Computed values

Q: What does r2SCAN give for Ca4(CN2)N2 (Pnma, orthorhombic)?
A: The E(VB) − E(VB−1) is 0.00 eV.

Task: estimate the r2SCAN result for LiTlZrF6 (P-31c, trigonal).
Answer: E(VB) − E(VB−1) 0.32 eV

Task: estimate the r2SCAN result for ScPO4·2H2O (P21/c, monoclinic).
Answer: E(VB) − E(VB−1) 0.00 eV

Task: estimate the r2SCAN+rVV10 result for C8H6N4OS (P-1, triclinic).
Answer: E(VB) − E(VB−1) 0.01 eV

Q: What does r2SCAN+rVV10 give for NaSbTe2 (R-3m, rhombohedral)?
A: The E(VB) − E(VB−1) is 0.60 eV.

Q: What does r2SCAN give for La2SiO5 (P21/c)?
A: The E(VB) − E(VB−1) is 0.08 eV.

Q: What does r2SCAN+rVV10 give for CsSbP2S7 (C2, monoclinic)?
A: The E(VB) − E(VB−1) is 0.62 eV.

Task: estimate the r2SCAN+rVV10 result for C8H8Cu2Mo4N4O13 (P-1).
Answer: E(VB) − E(VB−1) 0.08 eV

Q: What does r2SCAN+rVV10 give for Cs2Pm2ZrS6 (C2/m, monoclinic)?
A: The E(VB) − E(VB−1) is 0.00 eV.

Q: What does r2SCAN+rVV10 give for C8H4F4N2O (P-1, triclinic)?
A: The E(VB) − E(VB−1) is 0.00 eV.

Q: What does r2SCAN+rVV10 give for CaYCuTe3 (P21/m, monoclinic)?
A: The E(VB) − E(VB−1) is 0.16 eV.

Task: estimate the r2SCAN+rVV10 result for C7H14O6 (C2).
Answer: E(VB) − E(VB−1) 0.04 eV

Task: estimate the r2SCAN result for KSr2IO6 (P21/c, monoclinic).
Answer: E(VB) − E(VB−1) 0.00 eV

Q: What does r2SCAN give for Pb6B10O21 (P-1, triclinic)?
A: The E(VB) − E(VB−1) is 0.23 eV.

Q: What does r2SCAN+rVV10 give for CuIn4AlSe8 (P-42m, tetragonal)?
A: The E(VB) − E(VB−1) is 0.00 eV.

Q: What does r2SCAN+rVV10 give for CsKSiSeS2 (C2/m, monoclinic)?
A: The E(VB) − E(VB−1) is 0.03 eV.

Task: estimate the r2SCAN+rVV10 result for Rb3PrSm2Se6 (C2/m, monoclinic).
Answer: E(VB) − E(VB−1) 0.00 eV

Q: What does r2SCAN+rVV10 give for C13H17NO3 (P-1, triclinic)?
A: The E(VB) − E(VB−1) is 0.02 eV.

Q: What does r2SCAN+rVV10 give for (HBr)(Br2) (P-1, triclinic)?
A: The E(VB) − E(VB−1) is 0.00 eV.

Q: What does r2SCAN give for LiCa2ReN4 (P21/m, monoclinic)?
A: The E(VB) − E(VB−1) is 0.31 eV.

Q: What does r2SCAN give for CsCaInO3 (Cmcm, orthorhombic)?
A: The E(VB) − E(VB−1) is 0.00 eV.

Q: What does r2SCAN give for K2CeW3O12 (R-3m, rhombohedral)?
A: The E(VB) − E(VB−1) is 0.03 eV.

Task: estimate the r2SCAN result for ScGeSbO6 (P42nm, tetragonal).
Answer: E(VB) − E(VB−1) 0.31 eV

Task: estimate the r2SCAN+rVV10 result for Rb3ScCl6 (Fm-3m, cubic).
Answer: E(VB) − E(VB−1) 0.00 eV